Within DFT (r2SCAN), YIr2Al3 (space group P6/mmm) is found to have a shear modulus of elasticity of 84.2 GPa, a Young's modulus (Y) of 214 GPa, a Poisson's ratio of 0.27, a mass density of 8.99 g cm⁻³, an incompressibility K of 152 GPa and a universal elastic anisotropy (A_U) of 0.12.